First-principles data

## ordered Hf0.5Zr0.5Ag (space group P4mm), (110) slab, film 4.8 angstroms in thickness
WC results
remark: doubtful: it includes the strain energy of another functional's geometry
surface energy: 1.79 J/m²

## Zr3Pd2Al (space group P4/mmm)
PBEsol results
density of states within about 0.4 eV of the Fermi level: 0.871 states/eV per atom